DFT results

We ran r2SCAN+rVV10//rev-vdW-DF2 on the reaction Al(CH3O)I2* → Al(CH3O)I* + I* on Al-terminated D023-ZrAl3(110) (remark: the same calculation in rev-vdW-DF2 missed its lab check) and found that its activation barrier from the adsorbed reactant is 0.05 eV and its energy of the transition state relative to the gas-phase reactant is -3.15 eV. When O₂* → 2 O* on O-precovered Ir(211) (9.1 O/nm²) (1.09 nm² cell) is calculated with r2SCAN+rVV10//rev-vdW-DF2 (remark: the same calculation in rev-vdW-DF2 missed its lab check on clean surfaces' barriers; the layer rearranges into a higher form than its reference, and a lower one may exist; the layer has a lower arrangement that the search missed; the search may have missed a lower arrangement of the layer), the activation barrier from the adsorbed reactant is 0.33 eV and the reverse activation barrier from the separately adsorbed products is 1.68 eV. We ran rev-vdW-DF2 on the reaction Rh(C2H4)2(Cp)* → Rh(C2H4)(Cp)* + C2H4* on Rh(100) (remark: this method missed its lab check; an adsorbate's ring lies on the surface, and has nearly left its metal; an earlier saddle may be higher) and found that its activation barrier from the adsorbed reactant is 0.03 eV. We ran r2SCAN+rVV10//rev-vdW-DF2 on the dissociation of adsorbed CH₂NCH into adsorbed CH₂ and HCN on the Al-terminated Ni₂Al₃(10-11) surface (remark: the same calculation in rev-vdW-DF2 missed its lab check) and found that its activation barrier from the adsorbed reactant is 0.99 eV. When the reaction RuO3(OH)* → RuO3* + OH* on Al/Ru-terminated RuAl(110) is calculated with RPBE//rev-vdW-DF2 (remark: further bonds break past the saddle), the activation barrier from the adsorbed reactant is 0.39 eV. We ran rev-vdW-DF2 on the reaction Ru(CH2CHCH2)2(cod)* → Ru(CH2CHCH2)2* + cod* on Ru(0001) precovered with 1.9 CH2CHCH2 per nm² (1.59 nm² cell, cod: 1,5-cyclooctadiene) (remark: this method missed its lab check on clean surfaces' barriers; DFT didn't follow the whole path; the saddle is mainly another motion than the bond's breaking) and found that its activation barrier from the adsorbed reactant is 2.06 eV and its energy of the transition state relative to the gas-phase reactant is 0.77 eV. When AlHI₂* → AlI₂* + H* on the Al-terminated NiAl(100) surface is calculated with RPBE//rev-vdW-DF2, the activation barrier from the adsorbed reactant is 0.17 eV and the energy of the transition state relative to the gas-phase reactant is -1.80 eV. When the elementary step MoOF₄* → MoOF₃* + F* on NH-covered Mo(110) with 10.7 preadsorbed NH per nm² (1.12 nm² cell) is calculated with RPBE//rev-vdW-DF2 (remark: the barrier may be too high, as the path starts above the reactants' lowest state; the layer rearranges into a higher form than its reference, and a lower one may exist), the activation barrier from the adsorbed reactant is 0.70 eV, the energy of the transition state relative to the gas-phase reactant is 0.00 eV and the energy of the transition state less that on the clean surface, both relative to the gas is 1.64 eV.